Computed values

We ran DFT-r2SCAN on Sc4Mn2Zn3C3 [C2/c] and found that its intraband plasma frequency is 2.13 eV, its root mean square (RMS) electron velocity on the Fermi surface is 3.11 ×10⁵ m/s, its ρλ is 40.3 ×10⁻¹⁶ Ω m², its smallest intraband plasma frequency is 0.55 eV, its max. plasma freq. is 2.63 eV and its ρλ product along the best axis is 27.1 ×10⁻¹⁶ Ω m².
When Zr4O5N2 [P1] is calculated with DFT-r2SCAN, the Pugh ratio (K/G) is 1.97, the longitudinal sound velocity is 7.93 km s⁻¹, the S-wave velocity VS is 4.36 km s⁻¹, the average acoustic velocity is 4.86 km s⁻¹, the Debye temperature TD is 633 K and the amorphous limit of the lattice thermal conductivity is 1.8 W m-1 K-1.